## a free-standing (010) film of 6 cation layers cut from polar orthorhombic (Pca21) HfO2, polar axis c, with 1 NH3 taken up on each face per 26 Å² cell
one-shot HSE06 on r2SCAN+rVV10 orbitals and geometries results
remark: not checked against measurements; sensitive to the arrangement of H; the k-mesh can miss a band edge
electron affinity averaged over both surfaces: 0.67 eV